Simulation summary

r2SCAN+D4 predicts that CsAgI2 (P4/nmm) has a low-frequency dielectric constant of 9. r2SCAN predicts that barium indate (Ima2) (+2.4% uniaxial strain along [100], other dimensions held) has a low-frequency dielectric constant of 16. PBEsol gives Bi3SbO2Te4 (Cm) (remark: doubtful) a low-frequency dielectric constant of 68. PBEsol predicts that GaAlB3N5 (R3m) (+1.5% biaxial strain in the (0001) plane, other dimensions held) has a low-frequency dielectric constant of 10.